Computed values

crystal	system	theory	remark	E<sub>pot</sub> relative to the resting slab plus the isolated projectile [eV]
bare W(110)	one impact of a neutral 25 eV Ar atom, incident along the normal, on a line that passes 0.87 Å from W at the top and 0.84 Å from W 2.1 Å below the top, slab at 0 K, at the moment of the greatest force on the projectile	DFT-r2SCAN	not checked against measurements; one trajectory, not a mean	16.57
bare Pt(111)	one impact of a neutral 6.8 eV Xe atom, incident at 30° from the normal, on a line that passes 1.91 Å from Pt at the top and 0.58 Å from Pt at the top, slab at 0 K, at the moment of the greatest force on the projectile	r²SCAN+rVV10 on r²SCAN geometries	not checked against measurements; one trajectory, not a mean	3.29